Computed values

## MgZnO2 [Pmc2_1, orthorhombic], Au substituting for Mg, alloy with ordered site occupancies
DD-RSH-CAM results
remark: spin-orbit coupling matters here, and is left out; less sure for a partly filled d or f shell; the host's gap may be too wide; this method missed its lab check
donor level (0/+1) above E_v: 2.42 eV
donor level (0/+1) below E_c: 3.31 eV
acceptor level (-1/0) above E_v: 3.28 eV
acceptor level (-1/0) below E_c: 2.46 eV

## hydroxylated hexagonal La2O3(0001) at a coverage of 10.0 OH per nm², band of the O-H stretch of weakly hydrogen-bonded OH bonded to three La (the lower in wavenumber of 2 such; one mode per cell), 1.2 nm² supercell
r²SCAN+rVV10 results
remark: not checked against measurements; one of several forms of this termination
IR intensity per cell with the field normal to the surface: 6.2 km/mol

## rutile GeO2 [P42/mnm], As on Ge's site, net spin 1 μB at charge 0 and 0 μB at charge -1
DD-r²SCAN results
remark: one charge is never the lowest (negative U)
configuration coordinate displacement ΔQ for the 0/-1 transition: 1.35 amu^½ Å
largest single-atom relaxation between charge states 0 and -1: 0.12 Å

## additional B atom in a-Ru50Ta50, averaged over cells, highest saddle of the easiest percolating path
r²SCAN results
remark: a learned potential made the glass
closest host-atom distance from B: 2.01 Å
B coordination number: 6.3

## reaction Rh(hfac)(CO)2* → Rh(CO)2* + hfac* on Rh(211) precovered with 11.2 B per nm², 1.78 nm² cell, hfac: hexafluoroacetylacetonate
harmonic transition-state theory on optB88-vdW//rev-vdW-DF2 results
remark: the same calculation in rev-vdW-DF2 missed its lab check on clean surfaces' barriers; the surface itself rearranges; DFT didn't follow the whole path; may be too fast, as any rise to the separated fragments isn't counted
log10 of the rate constant of the forward reaction in s⁻¹ at 200 °C: 4.7
log10 of the rate constant of the forward reaction in s⁻¹ at 300 °C: 6.2
log10 of the rate constant of the forward reaction in s⁻¹ at 400 °C: 7.3
log10 of the reactive sticking coefficient at 300 °C: 0.0

## amorphous In-Ga-Zn oxide (In:Ga:Zn = 10:1:1), In atom (bonded to 6 O; 3.72 Å from the defect) at an O vacancy with one H 3.3 Å away (charge -1; as H on metal; the missing O was bonded to 2 Ga and 1 Zn; the metals nearest to the vacant site are Ga at 1.6 Å, In at 2.0 Å, Ga at 2.2 Å, Zn at 3.3 Å and In at 3.7 Å)
HSE06 on r²SCAN geometries results
remark: such values missed their lab check, which had only other elements; a learned potential made the glass; it may ionize in a larger cell; metals trap two of the electrons, and in HSE06 such forms are almost never as stable as charge +1; includes a lasting rearrangement of the glass
¹¹⁵In nuclear quadrupole coupling constant (C_Q): -219 MHz

## amorphous In-Zn oxide (In:Zn = 1:1), O atom (neighbours Zn at 1.93 Å (which has 4 O), Zn at 1.97 Å (3 O), In at 2.21 Å (5 O), In at 2.49 Å (5 O); 2.77 Å from the defect) at an O vacancy with one H 2.2 Å away (charge -1; as H on metal; the missing O was bonded to 2 In and 1 Zn; the metals nearest to the vacant site are In at 1.6 Å, In at 1.8 Å, Zn at 2.3 Å, In at 3.2 Å and In at 3.3 Å)
r²SCAN results
remark: not checked against measurements; a learned potential made the glass; the structure isn't a minimum in HSE06; it may ionize in a larger cell; metals trap two of the electrons, and in HSE06 such forms are almost never as stable as charge +1; without the cell's charged background, about 0.2 eV higher per unit of positive charge; with the core hole its sign may differ
O 1s binding energy shift in the initial-state approximation, relative to the O mean in the pristine film: 0.21 eV
initial-state O 1s core-level shift (CLS) from the same atom's binding energy in the pristine structure: 0.36 eV

## amorphous ternary oxide containing indium and gallium in a mole ratio of 1 to 1, In atom (bonded to 5 O; 2.93 Å from the defect) at an O vacancy (charge +2; the missing O was bonded to 3 In; nearest metals In at 2.7 Å, In at 2.7 Å, Ga at 2.8 Å, In at 2.9 Å and In at 3.2 Å)
r²SCAN results
remark: not checked against measurements; a learned potential made the glass; without the cell's charged background, about 0.2 eV higher per unit of positive charge; with the core hole its sign may differ
In 1s binding energy shift in the initial-state approximation, relative to the In mean in the pristine film: -0.16 eV
initial-state In 1s core-level shift (CLS) from the same atom's binding energy in the pristine structure: 0.17 eV

## Nb [Im-3m], Li on Nb's site at the coherent twin boundary on (112), after sliding sideways from the ideal structure
r²SCAN results
lithium Bader net charge at the nearest site to the fault plane: 0.82 e
d_min(Li–X) at the site nearest the fault plane, X = any neighboring atom: 2.803 Å
Bader charge of Li far from the fault: 0.82 e
shortest interatomic distance to Li at a site far from the fault: 2.849 Å
relaxation volume at a bulk-like site far from the fault plane: -3.1 Å3

## NH2/H-terminated AlN(10-10), with one NH2 per surface Al and one H per surface N, reaction N-H* + N-Ga(NH2)2* → (N)2Ga(NH2)* + NH3 (condensation; following N-H* + GaMe3 → N-GaMe2* + CH4 and then N-GaMe2* + NH3 → N-GaMe(NH2)* + CH4 and then N-GaMe(NH2)* + NH3 → N-Ga(NH2)2* + CH4; the grafted Ga is bonded to one N and one NH2 of the surface), surface cell area 0.93 nm²
ωB97M-V//r²SCAN+rVV10 results
remark: not checked against measurements
energy barrier: 1.00 eV
backward barrier from the adsorbed products: 0.51 eV
E_a,overall incl. desorption (largest energy increase from any state to a later one): 1.96 eV

## HfO2 [Pca21], Al on Hf's site next to Y on Hf's site, charge -1, spin 1/2, about C1 symmetry, nucleus: Al with 6 O at 1.90 to 2.04 Å, part of the defect, 1.9 Å from the atom with the most spin
PBEsol on HSE06 geometries results
remark: this charge is never the stable one; the electron may be partly the host's own; the isotropic part lacks core polarization
²⁷Al Fermi contact coupling A_iso: -24.5 MHz
²⁷Al dipolar hyperfine coupling b (A_∥ = a_iso + 2b): 0.80 MHz

## hydroxylated (101) face of α-cristobalite SiO2 with 4.9 OH nm⁻² present as single silanols, band of the symmetric Hf-Cl stretch of Cl bonded to Hf (mixed with the skeletal bend at Hf bonded to three Cl and three O; one mode per cell) at the reacting site after the step Ta-O-H* + HfCl4 → Ta-O-HfCl3* + HCl (earlier: TaCl5 binds at O-H and loses Cl as HCl, then H2O replaces the grafted group's Cl with OH, releasing HCl (four times)), 1.6 nm² supercell
r²SCAN+rVV10 results
remark: such values missed their lab check in r2SCAN+rVV10; the product may have lower forms; less sure, as it couples to atoms that were held
harmonic vibrational frequency: 336 cm⁻¹
harmonic band position after H → D exchange: 335 cm⁻¹

## splitting of surface-bound MoOCl4 into adsorbed MoCl4 and one oxygen adatom on the silicon-terminated (110) face of Mo3Si precovered with 17.7 molybdenum atoms per square nanometer, 1.35 nm² surface supercell
optB88-vdW//rev-vdW-DF2 results
remark: the same calculation in rev-vdW-DF2 missed its lab check on clean surfaces' barriers; the saddle has no imaginary mode on a rigid slab; a reactant or product has no intact minimum
transition-state energy referenced to the vapor-phase reactant: -7.64 eV
ΔΔE_TS (covered − clean, each vs. gas phase): -4.60 eV

## cubic Y2O3 [Ia-3, cubic], Co at an interstitial site, at the chemical-potential limit giving the lowest formation energy, Δμ(Co) = 0 eV (elemental reference)
r²SCAN with HSE06 band edges results
remark: a lower state may be missing; an unsure finite-size correction; not checked against measurements
ΔE_f(q = +4) with the Fermi energy at the VBM: -4.63 eV
ΔE_f(q = +3) with the Fermi energy at the VBM: -4.32 eV

## ScAl [Pm-3m, cubic], Fe substituting for Al, element-rich limits at μ_i = μ_i(pure element) or where a vacancy formation energy reaches zero, other compounds neglected
optB86b-vdW on r²SCAN geometries results
remark: not checked against measurements
solution energy of Fe under Sc-rich conditions, relative to bulk Fe: -0.47 eV
solution energy of Fe under Al-rich conditions, relative to bulk Fe: 0.48 eV

## amorphous ternary oxide containing indium and zinc in a mole ratio of 2 to 1, O atom (bonded to 3 In and 1 Zn; 2.91 Å from the defect) at an O vacancy holding one H (charge +1; as H on metal; the missing O was bonded to 3 In and 1 Zn; nearest metals In at 2.1 Å, In at 2.2 Å, In at 2.5 Å, Zn at 2.7 Å and In at 3.6 Å)
r²SCAN results
remark: such values missed their lab check; a learned potential made the glass; includes a lasting rearrangement of the glass; the sign means little, as η is near 1
NQCC C_Q for ¹⁷O: 2.49 MHz
EFG asymmetry parameter η: 0.98

## (Li, Hf) co-doped layered hexagonal GaN with 8.33% Li and 16.7% Hf on the cation sites, layers held flat, stress-free, Ga36Hf8Li4N48 SQS supercell, one configuration
r²SCAN+rVV10 results
average Bader charge of Ga: 1.69 e
average Bader charge of Hf: 2.37 e
average Bader charge of Li: 0.88 e
average Bader charge of N: -1.73 e

## amorphous In-Ga oxide (In:Ga = 1:5), Ga atom (bonded to 4 O; to 5 O without the defect; 1.99 Å from the defect) at an O vacancy (charge +2; the missing O was bonded to 3 Ga; nearest metals Ga at 1.6 Å, Ga at 2.0 Å, Ga at 2.1 Å, In at 2.9 Å and Ga at 3.6 Å)
LAK on r²SCAN geometries results
remark: such values missed their lab check; a learned potential made the glass
⁷¹Ga C_Q: -26.9 MHz

## ZrSe2-supported SnSSe layer (S-Sn-Se bottom to top) in the registry halfway between AbC AbC and AbC BcA, stacking written from the bottom layer up, anion sites capitalized, lattice mismatch fully accommodated by strain
optB86b-vdW results
remark: not checked against measurements; rough, as the gap is nearly or fully closed; sensitive to the choice of valence shells
ΔE_stack vs. AbC AbC: 31.21 meV per unit cell
interlayer gap Δz between the interfacial atomic planes: 3.075 Å

## solid Ni3(hfac)6, molecular solid, space group P21/c, 4 f.u. per primitive cell, ordered approximation to the disordered crystal
rev-vdW-DF2 results
average nickel–oxygen bond length: 2.039 Å
shortest non-bonded F...H distance between molecules: 2.41 Å
shortest non-bonded F...C distance between molecules: 3.02 Å
minimum intermolecular F–F distance: 2.75 Å
shortest non-bonded Ni...F distance between molecules: 3.72 Å

## trigonal LiNbO3, Re substituting for Li
DD-RSH-CAM results
remark: spin-orbit coupling matters here, and is left out; less sure for a partly filled d or f shell
triple donor level (+2/+3) above E_v: 4.60 eV
triple donor level (+2/+3) below E_c: 1.59 eV
transition level (0/+2) above E_v: 4.87 eV
transition level (0/+2) below E_c: 1.32 eV

## cubic BAs [F-43m, cubic], Si substituting for As complexed with the B vacancy, lowest-energy configuration for each charge state
HSE results
remark: not checked against measurements
P_min (q = -2, E_F at VBM), lowest principal value of the elastic dipole tensor P_ij (P > 0 for expansion): -17.1 eV
elastic dipole tensor, middle principal component, q = -2, E_F at VBM, positive if the defect expands the lattice: 2.4 eV
largest eigenvalue of the defect force-dipole tensor at charge -2, with the Fermi level at the valence band edge (positive when the defect expands the lattice): 2.4 eV

## splitting of Zn(C2H5)2* into Zn(C2H5)* and C2H5* on the (0001) face of ruthenium with preadsorbed oxygen at 9.8 × 10¹⁴ cm⁻², 1.02 nm² surface supercell
harmonic transition-state theory on r²SCAN+rVV10//rev-vdW-DF2 results
remark: the same calculation in rev-vdW-DF2 missed its lab check on clean surfaces' barriers; any barrier to entering the layer is left out; may be too fast, as any rise to the separated fragments isn't counted
decadic logarithm of the reactive sticking coefficient at 300 °C in the absence of blocking by the layer: 0.0

## the gas-phase ligand exchange RuCl4 + AlH(CH3)2 → RuHCl3 + Al(CH3)2Cl
ωB97X-D3(BJ) results
remark: a ground state's spin is unsure
S(products) − S(reactants) at 298 K and 1 bar: 9.5 J/(mol K)
zero-point energy correction to the reaction enthalpy: 6.1 kJ/mol